diamond-cubic carbon, C-vacancy-assisted migration of C-site Ge, doubly negative
functional: r2SCAN
remark: this method missed its lab check
energy barrier for migration in three dimensions: 8.23 eV

zinc-blende boron nitride (F-43m), B-vacancy-assisted migration of B-site Ca, net charge -4
functional: r2SCAN
3D migration energy barrier Em: 4.05 eV

Al2O3 (R-3c), In migration by the interstitial mechanism, corundum, charge +3
functional: r2SCAN
3D migration energy barrier Em: 3.34 eV

rutile germania, vacancy-mediated O self-diffusion, doubly positive
functional: r2SCAN
remark: not checked against measurements
migration barrier for the shortest hop (2.42 Å): 0.71 eV